Computed values

AlN, Co incorporated on the Al sublattice (Co(Al)), charge -2, spin 1, about C1 symmetry, nucleus: Al with 4 N at 1.81 to 1.94 Å, 3.01 Å from the atom with the most spin / DFT-HSE06 (remark: the isotropic part lacks core polarization) / isotropic ²⁷Al hyperfine coupling a: 2.27 MHz / axial ²⁷Al hyperfine coupling b (A∥ = a + 2b): 0.82 MHz
H_i defect in amorphous In-W-Zn oxide, cation ratio In:W:Zn = 3:1:2, 155-atom sample no. 4 / r²SCAN + transition-state theory (remark: a learned potential made the glass; the activation energy is too high, to judge by measurements on In-Ga-Zn oxides) / log10 of the defect's diffusivity in cm²/s (charge +1, at 100 °C): -22.2 / log10 of the defect's diffusivity in cm²/s (charge +1, at 200 °C): -18.0 / log10 of the defect's diffusivity in cm²/s (charge +1, at 300 °C): -15.2 / log10 of the defect's diffusivity in cm²/s (charge +1, at 400 °C): -13.3
gaseous TeCl(OSiMe3), name: chloro(trimethylsiloxo)tellurium / ωB97M-V//ωB97X-D3(BJ) / change in the cation's energy on relaxing from the neutral's geometry: -0.33 eV / change in the anion's energy on relaxing from the neutral's geometry: -1.53 eV
Al3Ru2 (space group I4/mmm, no. 139), free-standing wire, 1.21 nm across and running along [110],, 37 atoms per repeat, as Al22Ru15, 300 K, current along the wire / RPBE on rescaled r²SCAN geometries (remark: not checked against measurements; functionals differ widely on its moments) / ballistic conductance: 5.30 G₀ / ballistic conductance per cross-sectional area: 0.349 ×10¹⁵ S/m² / ratio to the bulk's ballistic conductance per area: 0.695 / ratio to the bulk's conductivity (at the same constant relaxation time): 0.313 / share of the ballistic conductance in the majority spin channel: 52 %
GaN, complex of B incorporated on the Ga sublattice and F incorporated on the N sublattice (B(Ga)–F(N)), charge +1, spin 1/2, about C1 symmetry, nucleus: F with 2 Ga at 1.95 to 1.97 Å, part of the defect, 2.59 Å from the atom with the most spin / DD-PBE0 on HSE06 geometries (remark: this charge is never the stable one) / isotropic ¹⁹F hyperfine coupling a: 1301 MHz / axial ¹⁹F hyperfine coupling b (A∥ = a + 2b): 95.3 MHz / net spin on the atom (in its Voronoi cell): 0.125 electrons
AbA BcB-stacked Janus bilayer WSSe (Se-W-S/S-W-Se), under a vertical pressure of 8 GPa, sites lettered from the bottom, anions in capitals / r²SCAN+rVV10 (remark: not checked against measurements) / valence band maximum relative to the vacuum above (at Γ): -4.374 eV / share of the valence band maximum on layer 1 from the bottom: 45 % / share of the valence band maximum on layer 2 from the bottom: 55 % / conduction band minimum relative to the vacuum above (at K): -3.719 eV / share of the conduction band minimum on layer 1 from the bottom: 100 % / share of the conduction band minimum on layer 2 from the bottom: 0.00 %
O vacancy near the interface of HfO2/SiO2 on Si(001) (model 2), 1.6 Å into the amorphous SiO2 from interface 3, the second interface of SiO2 with HfO2, at a site bonded to 1 Hf + 2 Si / DFT-r2SCAN (remark: one site in one model; one charge is only metastable; the same calculation in HSE06 missed its lab check) / transition level above valence band of Si (+1/0): -1.96 eV
B2Ta (space group P6/mmm, no. 191), interstitial Cl (Cl(i)) diffusion, in the fastest direction, nearly isotropic, under 1 bar each of HCl and H2, as if the solution stayed dilute and no compound formed / RPBE + harmonic transition-state theory on rescaled r²SCAN geometries and vibrations (remark: not checked against measurements; the real crystal is probably full of vacancies, unlike this ideal one; the small cell strains the interstitial, raising its energy; the small cell strains the saddle, raising its energy) / log10 of the permeability in atoms/(m s) (100 °C): -156.7 / log10 of the permeability in atoms/(m s) (400 °C): -79.5 / log10 of the permeability in atoms/(m s) (800 °C): -43.6
O vacancy with added 2 H near the interface of SiO2 on 4H-SiC(11-20), 0.6 Å into the amorphous SiO2 from interface 1 / DFT-HSE06 (remark: one site in one model; the passivant doesn't stay bonded at the defect; the defect moves or rebonds away from this site; not checked against measurements) / binding energy (positive if bound) relative to 2 separate atoms of interstitial H 2.1 Å into the amorphous SiO2 (Fermi level at the VBM of 4H-SiC): 0.52 eV
amorphous In-Zn oxide (In:Zn = 1:3), In atom (bonded to 4 O; 3.51 Å from the defect) at two interstitial H from a split H2 (charge 0; as one H on metal and a hydroxyl; the metals nearest to either H are Zn at 1.6 Å, Zn at 2.3 Å, Zn at 2.4 Å, Zn at 2.4 Å and Zn at 2.6 Å) / HSE06 on r²SCAN geometries (remark: such values missed their lab check, which had only other elements; a learned potential made the glass; the sign means little, as η is near 1) / quadrupole coupling C_Q of ¹¹⁵In: 201 MHz
a-SnO2, reaction Sn-O + CH3OH → Sn-OCH3 + H-O of one molecule with one Sn-O bond, at one 2.09 Å bond picked for a low product, with the attacked Sn bonded to 6 O, and the leaving O to 3 Sn at angles of 106° and 124° to the bond / transition-state theory on r²SCAN+rVV10 (remark: not checked against measurements; a learned potential made the glass; other bonds change too; the search is unsure in glasses with a metal; includes the molecule's move from another atom, where it may react more easily; a higher saddle may lie on the way; no tunnelling or back reaction) / log10 of the rate constant in s⁻¹ (once the molecule is beside the bond, 400 °C): 4.8 / log10 of the rate constant in s⁻¹ (once the molecule is beside the bond, 900 °C): 8.7
2H-WS2 (P63/mmc) with a substitutional Sb_S density of 7.7×10²⁰ cm⁻³ (2.08% of the S sublattice), bulk layered crystal, periodic array of neutral dopants, at the undoped r2SCAN+rVV10 lattice, no spin-orbit coupling / HSE06 on r²SCAN+rVV10 geometries (remark: not checked against measurements) / number of free holes per dopant: 1 / calculated band gap of the undoped host: 1.576 eV
amorphous In-Ga mixed oxide with a molar In-to-Ga ratio of 1:2, Ga atom (bonded to 4 O; 1.98 Å from the defect) at an O vacancy (charge +2; the missing O was bonded to 3 Ga; nearest metals Ga at 2.0 Å, Ga at 2.1 Å, Ga at 2.2 Å, In at 3.2 Å and Ga at 3.7 Å) / HSE06 on r²SCAN geometries (remark: such values missed their lab check; a learned potential made the glass; includes a lasting rearrangement of the glass) / quadrupole coupling C_Q of ⁷¹Ga: 34.6 MHz
a-InGaZnO (In:Ga:Zn = 5:1:3), O atom (bonded to 1 In and 3 Zn at 1.92 to 2.32 Å), defect-free, quenched sample 5 / r²SCAN with semicore states (remark: such values missed their lab check; a learned potential made the glass) / quadrupole coupling C_Q of ¹⁷O: -0.57 MHz
sapphire (Al2O3), complex of C incorporated on the O sublattice and interstitial Cu (C(O)–Cu(i)), charge 0, spin 1/2, about C1 symmetry, nucleus: Al with 5 O at 1.87 to 2.04 Å and 1 C at 1.97 Å, 3.55 Å from the atom with the most spin / DFT-HSE06 / quadrupole coupling eQVzz/h of ²⁷Al: -13.3 MHz / field-gradient asymmetry η: 0.16 / net spin on the atom (in its Voronoi cell): 0.019 electrons / net s spin on the atom (in its PAW sphere): 0.005 electrons / net p spin on the atom (in its PAW sphere): 0.006 electrons / net d spin on the atom (in its PAW sphere): 0.004 electrons
Mg_n cluster (n = 6) on silylated α-cristobalite SiO2(101) (OSiMe3 coverage 2.4 nm⁻², OH coverage 2.4 nm⁻²), unreacted with the surface / r²SCAN+rVV10 (remark: this method missed its lab check; may include a change of the surface itself; an atom lies within the surface; rests on an intact structure that is metastable against reacting with the surface; the flat form isn't level) / energy of the heaped or upright form less the flat-lying form: -0.99 eV
hydroxylated monoclinic HfO2 (-111) facet with 2.3 terminal OH and 2.3 μ-OH groups per nm², F atom (in F3S; bonded to S; F-S 1.70 Å) of reacted SF4 (split into F3S (on O) and F (on Hf)), coverage 0.76 per nm² / PBEsol ΔSCF on r²SCAN+rVV10 geometries (remark: not checked against measurements; other products may be lower) / core-level F 1s binding-energy shift (relative to F bonded to S in gaseous SF4, a mean over 4 such atoms): -3.95 eV
4H-CSi, Al incorporated on the C sublattice (Al(C)), 4H polytype, hexagonal (h) C site, charge +4, 1 unpaired electron, Al relaxed off the site, like an interstitial beside a vacancy / DFT-PBEsol (remark: rough, as its electronic state depends on the k-points) / distance from Al to C (the 3 nearest C among the neighbors of Al and of its starting site): 2.01 Å / distance from Al to Si (the nearest Si among the neighbors of Al and of its starting site): 2.31 Å / distance from Al to Si (the 2nd to 3rd nearest Si among the neighbors of Al and of its starting site): 2.32 Å / distance from Al to Si (the 4th nearest Si among the neighbors of Al and of its starting site): 3.66 Å
clean Rh(111) surface, band of the symmetric N-C stretch of CH3 bonded to N (one mode per cell) at the reacting site before the step NMe2* + H* → HNMe2 (earlier: HNMe2 dissociates at a bond to H), 1.0 nm² cell / DFT-PBEsol / mean length of the stretching bonds: 1.460 Å
(0001)-oriented β-Si3N4 with 6.0 F per nm² and 6.0 NH per nm², Al atom (bonded to 3 C, and to F of the surface) of intact adsorbed AlMe3, coverage 0.67 per nm² / HSE06 ΔSCF on r²SCAN+rVV10 geometries (remark: not checked against measurements; at best metastable, as a reacted form is lower) / core-level Al 2p3/2 binding-energy shift (relative to Al bonded to 3 C in gaseous AlMe3): -1.44 eV
diamond (C), complex of Be at a substitutional site and interstitial C (Be(C)–C(i)), charge -1, spin 1/2, about C1 symmetry, nucleus: C with 4 C at 1.49 to 1.56 Å, 2.17 Å from the atom with the most spin / DFT-HSE06 (remark: this charge is never the stable one) / principal ¹³C hyperfine value (smallest in size): 37.2 MHz / principal ¹³C hyperfine value (middle in size): 38.3 MHz / principal ¹³C hyperfine value (largest in size): 50.3 MHz / core-polarization part of the isotropic ¹³C hyperfine coupling: -3.19 MHz
pristine GaSb(110) surface, etch step *Ga + *SbH2 + HF(g) → *Ga-F + SbH3(g) (HF turning SbH2 into SbH3; once the site has reacted with 2 HF), 1.58 nm² cell / transition-state theory on ωB97M-V//r²SCAN+rVV10 (remark: not checked against measurements; a higher saddle may lie on the way; the products lie above the transition state; the reference surface relaxed to a lower form) / log10 of the rate of crossing the barrier in s⁻¹ (from the gas at 1 Torr, per free site, 25 °C): -4.4 / log10 of the rate of crossing the barrier in s⁻¹ (from the gas at 1 Torr, per free site, 250 °C): -1.6 / log10 of the rate of crossing the barrier in s⁻¹ (from the gas at 1 Torr, per free site, 600 °C): 0.0 / log10 of the rate constant of crossing the barrier in s⁻¹ (from the adsorbed state, 25 °C): -1.7 / log10 of the rate constant of crossing the barrier in s⁻¹ (from the adsorbed state, 250 °C): 4.1 / log10 of the rate constant of crossing the barrier in s⁻¹ (from the adsorbed state, 600 °C): 7.3
amorphous In-Zn oxide (In:Zn = 1:2), O atom (bonded to 2 In and 2 Zn; 3.76 Å from the defect) at interstitial H (charge +1; as a hydroxyl; nearest metals Zn at 2.4 Å, Zn at 2.4 Å, Zn at 2.5 Å, Zn at 2.6 Å and In at 2.6 Å) / DFT-r2SCAN (remark: such values missed their lab check; a learned potential made the glass) / quadrupole coupling C_Q of ¹⁷O: 2.61 MHz / field-gradient asymmetry η: 0.71
cyclo[CH(SiCl3)CHCHCHCH] adsorbed on Si/Ti-terminated C54-TiSi2(131) (axes a < b < c) / r²SCAN+rVV10//rev-vdW-DF2 (remark: the same calculation in rev-vdW-DF2 missed its lab check on binding energies; some starts fell apart, so it may be short-lived) / harmonic free energy of adsorption at 10 Pa (200 °C): -0.47 eV / harmonic free energy of adsorption at 10 Pa (300 °C): -0.17 eV / harmonic free energy of adsorption at 10 Pa (400 °C): 0.13 eV